Simulation summary

Task: estimate the HSE06 hybrid DFT result for Co1 Mo1 O6 Sr2 (space group #225).
Answer: calculated energy band gap 2.26 eV

Task: estimate the r2SCAN meta-GGA result for Bi3 Sb1 Ti2 (space group #42).
Answer: calculated energy band gap 0.00 eV